Compound; Symmetry; Case; experimental value; Functional; Result
SrAsH; R3m; -; -; r²SCAN; "density-of-states mass of conduction electrons 1.0 m₀; effective DOS N_c (T = 300 K) 2.5e+19 cm^-3; energy offset of the second conduction band from the first 3.03 eV; effective hole mass 0.46 m₀; hole density-of-states effective mass 0.70 m₀; hole effective density of states (Nv) at 300 K 1.5e+19 cm^-3"
Ag₃ZnF₆; P2₁/c; -; -; r²SCAN; B_0 73 GPa
Bi₃ReO₈; I2₁3; -; -; r²SCAN; formation energy -1.53 eV/atom
CaIn4Sn; Cmcm; 119Sn Mössbauer spectrum; -; r²SCAN; "δ_IS (Sn, rel. to CaSnO₃ or SnO₂) 2.73 mm/s; nuclear quadrupole splitting of Sn 1.10 mm/s; V_zz(Sn) -13.0 ×10²¹ V/m²; asymmetry parameter of the electric field gradient at Sn 0.33"
Co₃PdGa₄; Pmmm; -; -; r²SCAN; resistivity × MFP, worst axis 33.1 ×10⁻¹⁶ Ω m²
Mg₅Au₆Zn; Immm; -; -; r²SCAN; "reflectance at 450 nm 87 %; reflectance at 550 nm 87 %; reflectance at 633 nm 85 %; reflectance at 650 nm 85 %"
La₅Sb₂NSe; P4/mmm; -; -; r2SCAN+rVV10; resistivity × MFP, worst axis 45.7 ×10⁻¹⁶ Ω m²
Chevrel-phase KMo₆S₈; -; -; band gap 0 eV (Chevrel, a metal, no gap); HSE; computed band gap 0.00 eV
C₁₃H₁₂AlCl₃N₂; P1̄; -; -; r2SCAN+rVV10; volume 11.6 Å3/atom
Rb3YSc2Te6; C2/m; -; -; r2SCAN+rVV10; conduction-band effective mass 0.66 m₀
CaLaTeSe; R3m; -; -; r2SCAN+rVV10; "wavelength at the reflectance minimum 600 nm; R_min at the reflectivity dip 13 %"
MgAu₆Sb; P4/mmm; -; -; r²SCAN; "ε_2 at 3 eV excluding the intraband (Drude) term 8.9; ε_2 at 5 eV excluding the intraband (Drude) term 5.2"
SrCu₄Sb₂; P4₂/mnm; -; -; r²SCAN; volume 19.1 Å3/atom
La₃Cu₃Ga; Cmcm; -; -; r²SCAN; "elastic stiffness constant C44 13.5 GPa; elastic stiffness constant C55 22.5 GPa; elastic stiffness constant C66 20.5 GPa"
ZrNiIn; Pmma; -; -; r²SCAN; "reflectance at 450 nm 53 %; reflectance at 550 nm 54 %; reflectance at 633 nm 53 %; reflectance at 650 nm 53 %"
Rb₃Ac₂PaS₆; C2/m; -; -; HSE; computed band gap 0.00 eV
UCl₃·7H₂O; P1̄; -; -; r2SCAN+rVV10; magnetization 0.13 T
BaPb2Sn3Te6; C2/m; -; -; r2SCAN+rVV10; "V_zz(Ba) -2.16 ×10²¹ V/m²; asymmetry parameter of the electric field gradient at Ba 0.69; size of the Ba NMR quadrupolar coupling C_Q 12.3 MHz; highest nuclear quadrupole resonance frequency of barium 6.64 MHz; V_zz(Pb) -3.65 ×10²¹ V/m²; asymmetry parameter of the electric field gradient at Pb 0.02"
Ba₂ScHO₃; I4mm; -; -; r²SCAN; "size of the H NMR quadrupolar coupling C_Q 0.0094 MHz; highest nuclear quadrupole resonance frequency of hydrogen 0.007 MHz"
Sc₃TlB; Pm3̄m; -; -; r²SCAN; "modulus of rigidity (G) 61.0 GPa; Young's modulus (Y) 147 GPa; negative ratio of transverse to axial strain 0.20; ρ 5.69 g/cm3; bulk modulus B 82.3 GPa; elastic anisotropy (universal index) 0.10"
rubidium metaphosphate; P2₁/c; -; -; r²SCAN; "elastic stiffness constant C44 9.7 GPa; elastic stiffness constant C55 6.9 GPa; elastic stiffness constant C66 24.7 GPa; elastic stiffness constant C15 -3.5 GPa; elastic stiffness constant C25 2.0 GPa; elastic stiffness constant C35 -3.0 GPa"
CrV2O4; I41/a; -; -; r2SCAN+U; "basal-plane hole effective mass 3.6 m₀; effective hole mass along the crystallographic c axis 7.0 m₀"
CoMnAlO₄; P4₁22; -; -; r²SCAN; "mean atomic spin moment of cobalt including its induced spin density 2.95 μ_B; mean atomic spin moment of manganese including its induced spin density 3.95 μ_B"
K₃Na₂LiI₆; C2/m; -; -; r2SCAN+rVV10; "average Bader volume of K 22.2 Å³; average Bader volume of Na 10.4 Å³; average Bader volume of Li 4.7 Å³; average Bader volume of I 57.6 Å³"